Simulation summary

monoclinic ZnIn$_{2}$I$_{4}$ (No. 4) by hybrid DFT (HSE06) → computed VBM–CBM gap 2.79 eV
Li3Ba3Sn2As (P-6m2), no spin by DFT (r2SCAN) → density ρ 4.48 g/cm³, cohesive energy 2.99 eV per atom, N(E$_{F}$) 0.043 per eV per atom